[HSE06 hybrid DFT] Ti5Te8 (#12), neutral Ti self-interstitial, supercell size: 26 atoms, chemical potential limit: Te-rich (remark: doubtful: it includes the strain energy of another functional's geometry): formation energy = 1.87 eV
[HSE06 hybrid DFT] Ta2Pd4Au3 (#12), (1 0 0) facet, d_slab = 8.4 Å: density of states within about 0.2 eV of the Fermi level = 0.287 states/eV per atom
[r2SCAN meta-GGA] AuCuSn3 (#2), (1 1 0) facet, d_slab = 7.6 Å: work function = 4.20 eV
[r2SCAN+D3(BJ)] SrH2O2 (#62), Sc dopant on a Sr site, 1/8 substitution: net spin moment of the cell = 1 μB, largest spin moment on one atom = 0.027 μB